Calculated properties

R-3m Y2C(10-14) on Fm-3m CdO(100)
functional: r²SCAN+rVV10
shortest nearest-neighbor distance across the interface: 2.16 Å
interface dipole potential: -0.524 eV

ZrNCl/SnSe van der Waals heterostructure
functional: r²SCAN+rVV10 with HSE06 band edges
remark: unreliable, as it has next to no gap; this method failed a lab check: barrier for holes
barrier height for holes going from SnSe to ZrNCl: 2.38 eV

8H-ZnS (P63mc)
functional: DFT (r2SCAN)
bulk elastic modulus: 78 GPa
lab value: ZnS (phase not stated): bulk modulus = 77 GPa

cubic ZnS(100)/t-HfO₂(100) heterointerface
functional: r²SCAN+rVV10 with HSE06 band edges
barrier height for holes going from ZnS to HfO₂: 2.05 eV
barrier height for electrons going from HfO₂ to ZnS: -0.855 eV

Si0.75Ge0.25/Si0.375Ge0.625 on Si0.25Ge0.75(001)
functional: HSE06 + spin-orbit coupling
barrier height for electrons going from Si₀.₇₅Ge₀.₂₅ to Si₀.₃₇₅Ge₀.₆₂₅: 0.361 eV
barrier height for holes going from Si₀.₇₅Ge₀.₂₅ to Si₀.₃₇₅Ge₀.₆₂₅: -0.195 eV
calculated energy gap of Si₀.₇₅Ge₀.₂₅: 0.704 eV
calculated energy gap of Si₀.₃₇₅Ge₀.₆₂₅: 0.869 eV

3C-Ag(110)/rhombohedral Sr₂NI(101̄4) interface
functional: r²SCAN+rVV10
remark: this method failed a lab check: work of separation
interfacial work of separation: 1.10 J m⁻²

cubic BeS(110)/cubic InP(110) interface
functional: r²SCAN+rVV10
interfacial work of separation: 0.290 J m⁻²
shortest nearest-neighbor distance across the interface: 2.28 Å
interface dipole potential: 0.444 eV

orthorhombic CrB(010)/tetragonal Mo₂N(001) interface
functional: r²SCAN+rVV10
interfacial work of separation: 6.03 J m⁻²
shortest nearest-neighbor distance across the interface: 1.91 Å
work function of CrB minus that of Mo₂N: 0.269 eV

junction between β-(Al₀.₇₅Ga₀.₂₅)₂O₃ and β-AlGaO₃ on β-AlGaO₃(001)
functional: a dielectric-dependent hybrid + spin-orbit coupling
barrier height for electrons going from β-(Al0.75Ga0.25)2O3 to β-AlGaO3: -0.380 eV
calculated energy gap of β-(Al0.75Ga0.25)2O3: 6.91 eV
calculated energy gap of β-AlGaO₃: 6.35 eV

rhombohedral Tl₂O(0001)/rhombohedral RbHoS₂(0001) heterointerface
functional: r²SCAN+rVV10 with HSE06 band edges
remark: 4f levels left out
barrier height for holes going from Tl₂O to RbHoS₂: -0.904 eV
barrier height for electrons going from RbHoS₂ to Tl₂O: -3.10 eV

α-Ti₃SiC₂(0001)/trigonal La₂O₃(0001) interface
functional: r²SCAN+rVV10
remark: this method failed a lab check: work of separation
interfacial work of separation: 2.27 J m⁻²

MoW on amorphous ZrO2
functional: DFT (r2SCAN)
remark: a learned potential made the glass
separated-electrode WF: 4.08 eV
W_sep (unrelaxed): 2.90 J m⁻²